{"compound": "Sr3NiOs2O9", "space_group": "P-3m1, No. 164", "system": "(10-11) slab", "method": "DFT-r2SCAN", "remark": "may be polar", "surface energy σ [J/m^2]": 1.3}
{"compound": "HfSbTe", "space_group": "C2/m, No. 12", "system": "temperature: 300", "method": "DFT-HSE06", "relative weight of the four-phonon channel in the scattering of phonons that carry heat, from HSE06-based Boltzmann transport at room temperature [%]": 4.4, "MFP below which phonons contribute 50% of κ_lat at room temperature (HSE06, BTE) [nm]": 35.9}
{"compound": "Ca3Pd4Ge4", "space_group": "Immm, No. 71", "method": "DFT-r2SCAN", "net magnetic moment μ [μ_B/atom]": 0.0}
{"compound": "scheelite-type lead tungstate", "space_group": "I41/a, No. 88", "method": "r2SCAN+rVV10", "net magnetic moment μ [μ_B/atom]": 0.0}
{"compound": "Nd5AsTe4", "space_group": "I4/mmm, No. 139", "method": "r2SCAN+rVV10", "shear modulus [GPa]": 32, "modulus of elasticity in tension [GPa]": 82}
{"compound": "SiSe (silicon monoselenide)", "space_group": "R3m, No. 160", "method": "r2SCAN+D4", "theoretical density [g/cc]": 4.19, "DOS at EF [per eV per atom]": 0.059}
{"compound": "TiGa2", "space_group": "I41/amd, No. 141", "method": "DFT-r2SCAN", "theoretical density [g/cc]": 6.73, "decomposition energy ΔEd (compound minus competing phases) [meV per atom]": -25, "E_coh [eV atom⁻¹]": 3.93, "DOS at EF [per eV per atom]": 0.31}
{"compound": "Fe2AlO4 spinel", "method": "r2SCAN, with a whole hole", "absorption cross-section at the first O K-edge peak with a full core hole [Mb]": 0.396, "photon energy of the first O K-edge NEXAFS peak (FCH) [eV]": 532.9, "position of the first maximum in the first derivative of the full-core-hole O K-edge XAS spectrum [eV]": 530.3, "position of the most intense feature in the oxygen K-edge spectrum calculated with a full 1s hole [eV]": 540.4}